When hafnium zirconium titanium oxide (HfZrTi2O8) [No. 21] is calculated with DFT-r2SCAN (remark: doubtful: it includes the strain energy of another functional's geometry), the alloy formation enthalpy from the I-4m2 parent compounds HfTiO4 and ZrTiO4 is 0.754 meV/atom.